Simulation summary

We ran r2SCAN+rVV10 on r2SCAN geometries on cleavage along a (111) plane doped with Ir at Cu sites in Cu (space group Fm-3m, No. 225) (4.52 Ir per nm² or 1 per 4 primitive cells of the plane, neutral cell, cut between atomic planes 2.06 Å apart) (remark: not checked against measurements) and found that its change in work of separation per Ir solute atom vs. the undoped crystal, without surface relaxation is 0.35 eV, its peak cohesive stress in unrelaxed cleavage, approximated by the stress at r2SCAN's peak-stress opening is 26.8 GPa and its relative change in peak traction compared with the pure crystal, estimated at the r2SCAN peak opening is 11.6 %.